1. short-circuited CoSi₂(111)/ZrO₂(111)/CoSi₂(111) capacitor with a ferroelectric Pca2_1 film and Si-terminated electrodes, 6 cation planes thick, fluorite-type CoSi2 strained to fit the film, abrupt single-domain model, polarization counted from cubic fluorite, at the interface that the polarization points away from: r2SCAN+rVV10 (remark: not checked against measurements) areal density of contacts from the film's Zr to the electrode's Co 6.6 per nm², shortest length of contacts from the film's Zr to the electrode's Co 3.12 Å, mean length of contacts from the film's Zr to the electrode's Co 3.31 Å
2. polar Pca2_1 Hf₀.₅Zr₀.₅O₂(001) slab between two CoSi₂(110) electrodes held at the same potential, 8 cation planes thick, ordered alloy, fluorite-type CoSi2 strained to fit the film, abrupt single-domain model, polarization counted from cubic fluorite, at the interface that the polarization points toward: r2SCAN+rVV10 (remark: not checked against measurements; the film reconstructed here) areal density of contacts from the film's Zr to the electrode's Co 5.0 per nm², shortest length of contacts from the film's Zr to the electrode's Co 2.46 Å, mean length of contacts from the film's Zr to the electrode's Co 2.76 Å, areal density of contacts from the film's Zr to the electrode's Si 8.8 per nm², shortest length of contacts from the film's Zr to the electrode's Si 2.75 Å, mean length of contacts from the film's Zr to the electrode's Si 2.99 Å